DFT results

formula & case & theory & peak force opposing the fragment's departure [eV/Å] & rise of the departing fragment at the maximum attractive force [Å] \\
\hline
H-covered Si(111) (one H on each first-layer Si) after incorporating 5.2 HF units per nm² of surface & recoil ejection of SiF3 from the surface, kick along the outward normal to the group SiF3 as a whole, which has 1 Si-Si bond to the surface and whose Si lies 1.13 Å below the highest atom, 1.15 nm² cell at 0 K, one trajectory after a recoil of 6.271 eV, the departing fragment being the kicked atoms with any ligands that hung on them, less any that have broken away & r2SCAN molecular dynamics & 2.21 & 2.55 \\